Simulation summary

Crystal; Symmetry; Method; Remark; Ag2HgGeS2Se2–Ag2HgGeTe2Se2 mixing energy (C2 endmembers as reference) [meV per atom]
Ag2HgGeTeSSe2; P1; HSE06; doubtful: it includes the strain energy of another functional's geometry; 7.623